Simulation summary

monoclinic HfO2 in P21/c, C on O's site, threefold O site, charge +4, C relaxed off the site, like an interstitial beside a vacancy, no free-carrier scattering, 1e20 defects/cm³, averaged over directions | HSE06 (partly with r2SCAN force constants) + T-matrix and Boltzmann transport (remark: the same calculation in r2SCAN missed its lab check on dopants that give free carriers; the host's anharmonic force constants fit less well than usual) | lattice thermal conductivity at 300 K (with only the defect's mass change): 13.0 W/(m K)
cubic GaSb, aluminum incorporated on the gallium sublattice (Al_Ga), neutral defects at 1e20 cm⁻³ | PBEsol (partly with r2SCAN force constants) + T-matrix and Boltzmann transport (remark: the same calculation in r2SCAN missed its lab check; the host's gap nearly or wholly closes in this functional) | lattice thermal conductivity at 300 K (free paths limited by boundaries to 20 nm): 3.92 W/(m K) | lattice thermal conductivity at 300 K (free paths limited by boundaries to 100 nm): 8.64 W/(m K) | lattice thermal conductivity at 300 K (free paths limited by boundaries to 1000 nm): 17.6 W/(m K)
ZnInGaO4 in R3m, Ti on Ga's site, ordered model, charge +1, no free-carrier scattering, 1e20 defects/cm³, averaged over directions | HSE06 (partly with r2SCAN force constants) + T-matrix and Boltzmann transport (remark: the same calculation in r2SCAN missed its lab check on dopants that give free carriers; the real, disordered material conducts heat much less well) | lattice thermal conductivity at 300 K (with only the defect's mass change): 25.2 W/(m K)
α-Al2O3 in R-3c, H on O's site, charge -1, H relaxed off the site, like an interstitial beside a vacancy, no free-carrier scattering, 1e20 defects/cm³ | r2SCAN + T-matrix and Boltzmann transport (remark: this method missed its lab check on dopants that give free carriers; the defect's scattering is probably a little low) | lattice thermal conductivity at 300 K (perpendicular to c): 29.8 W/(m K) | lattice thermal conductivity at 300 K (along c): 30.3 W/(m K)